Simulation summary

Within HSE06 at r²SCAN's lattice, H at an interstitial site adjacent to a substitutional Zr impurity at the Al site (H_i–Zr_Al) in wurtzite AlN (Cs geometry, charge q = -1) is found to have a ⟨d(H–Al)⟩ over 2 Al neighbors of the defect H of 1.779 Å.